formula	space group	system	functional	result
Sc$_{2}$Ir$_{5}$B$_{4}$	Fmmm	-	HSEsol	DOS near E$_{F}$ (about ±0.4 eV) 0.226 states/eV per atom
TiTaRu$_{2}$	Cmmm	Fe$_\text{Ru}$ defect (site 1 of 2), 1 in 12	HSE	DOS near E$_{F}$ (about ±0.4 eV) 0.397 states/eV per atom; spin polarization near E$_{F}$ 2.88 %; total magnetization of the cell 2.275 μB; maximum site-projected spin moment 2.615 μB
La8GeSe7	I4/mmm	-	HISS	DOS near E$_{F}$ (about ±0.4 eV) 0.418 states/eV per atom
YbIr$_{2}$	Fd-3m	Ca$_\text{Yb}$ defect, 1 in 8	GGA-PBEsol	DOS near E$_{F}$ (about ±0.4 eV) 0.867 states/eV per atom
Sr$_{2}$Pt$_{3}$AgSn$_{4}$	P-4m2	Pd$_\text{Pt}$ defect (4-fold site), 1 in 12	SOGGA11	DOS near E$_{F}$ (about ±0.4 eV) 0.448 states/eV per atom
Ta2Mo3CrC6	P3m1	Si substituting for C (site 1 of 6), 1 in 24	r²SCAN	DOS near E$_{F}$ (about ±0.4 eV) 0.447 states/eV per atom
HfTa5C6	C2/m	Mn substituting for Ta (site 3 of 3), 1 in 15	HISS	DOS near E$_{F}$ (about ±0.4 eV) 0.201 states/eV per atom; spin polarization near E$_{F}$ 0.73 %; total magnetization of the cell 4.312 μB; maximum site-projected spin moment 4.162 μB
LaPdAgAl2	Cmme	Ga substituting for Al (5-fold site), 1 in 12	r²SCAN	DOS near E$_{F}$ (about ±0.4 eV) 0.619 states/eV per atom
La$_{3}$Ru$_{2}$	R-3c	Zr$_\text{La}$ defect, 1 in 18	r²SCAN	DOS near E$_{F}$ (about ±0.4 eV) 0.548 states/eV per atom
Si$_{7}$C	Cm	-	GGA-PBEsol	DOS near E$_{F}$ (about ±0.4 eV) 0.108 states/eV per atom
Sr2PdZn3Ga4	C222	Al substituting for Ga (site 2 of 3), 1 in 12	OFR2	DOS near E$_{F}$ (about ±0.4 eV) 0.419 states/eV per atom
Sr$_{2}$Ir$_{5}$Ge$_{4}$	Fmmm	-	r²SCAN	DOS near E$_{F}$ (about ±0.4 eV) 0.340 states/eV per atom